DFT results

amorphous InGaZnO4 of low density (5.24 g/cm³), O atom (neighbours Ga at 1.89 Å (which has 4 O), Zn at 2.05 Å (4 O), In at 2.15 Å (5 O), In at 2.33 Å (4 O); 3.13 Å from the defect) at an O vacancy (charge +1; the missing O was bonded to 2 In and 2 Zn; nearest metals In at 1.8 Å, In at 2.1 Å, Zn at 2.2 Å, Zn at 2.3 Å and Ga at 3.4 Å) by HSE06 on r²SCAN geometries (remark: not checked against measurements; a learned potential made the glass; this form is never the stable one in HSE06) → ¹⁷O a$_{iso}$ -37.4 MHz, smallest-magnitude principal component of the oxygen-17 hyperfine interaction -28.1 MHz, principal ¹⁷O HFCC (middle in magnitude) -28.2 MHz, largest-magnitude principal component of the oxygen-17 hyperfine interaction -55.9 MHz